Simulation summary

r2SCAN+rVV10 predicts that NH3 adsorbed on chlorinated monoclinic HfO2(-111), with 2.3 terminal Cl and 6.9 bridging Cl per nm² (coverage 0.76 per nm², intact) has a shortest bond from adsorbate N to surface Hf of 2.47 Å and a largest change in N-H bond length on adsorption of 0.008 Å.